With DFT-r2SCAN, we obtain for an O atom (bonded to 2 In and 1 Zn; 2.67 Å from the defect) at an O vacancy holding two H (charge 0; as two H on metals; the missing O was bonded to 3 In and 1 Zn; nearest metals In at 2.0 Å, Zn at 2.1 Å, In at 2.2 Å, In at 2.3 Å and Zn at 3.6 Å) in amorphous indium gallium zinc oxide with an atomic ratio of In:Ga:Zn = 2:1:2 (remark: such values missed their lab check; a learned potential made the glass) a ¹⁷O quadrupole coupling C_Q (eQV_zz/h) of 6.05 MHz and an asymmetry parameter of the nuclear quadrupole interaction of 0.36.